[MACE-MPA-0 (machine-learned potential)] Sc6In2O (Fm-3m, #225): lowest optical phonon at the zone centre (negative if imaginary) = 100.8 cm⁻¹
[DFT-PBEsol] LaPdSi (P-6m2, #187): bulk modulus = 98 GPa
[DFT-r2SCAN] LiAl2BiO6 (R3): density = 6.111 g/cm³, mean distance to the nearest neighbour = 1.913 Å, lattice constant a = 5.064 Å, lattice constant c = 13.43 Å, mean distance from Al to its 6 nearest neighbours = 1.936 Å
[SCAN0] Cs2SiS3 (C2/m, #12), -2.25% uniaxial strain along [010], other dimensions held: computed smallest direct gap = 5.015 eV
[DFT-HSE06] VSi5C6 (P3m1, #156): density of states within about 0.4 eV of the Fermi level = 0.056 states/eV per atom, spin polarisation near the Fermi level = 91.38 %, largest spin moment on one atom = 0.857 μB
[PET-MAD-S 1.6 (machine-learned potential)] Ru2PtCu2Al3 (Cmm2, #35): formation energy = -0.36 eV per atom
[DFT-r2SCAN] AgAlS2 (P-4m2, #115), at 1.5 GPa: lattice constant a = 3.702 Å, lattice constant c = 6.060 Å, density = 3.978 g/cm³, mean distance to the nearest neighbour = 2.330 Å, shortest distance from S to its first shell of neighbours = 2.261 Å, longest distance from S to its first shell of neighbours = 2.535 Å; vs experiment: AgAlS2 (chalcopyrite, I-42d) at ambient pressure: density = 3.94 g/cm³
[DFT-HSE06] RhAg4 (I4/m, #87), -2.4% uniaxial strain along [001]: lowest optical phonon at the zone centre (negative if imaginary) = 103.9 cm⁻¹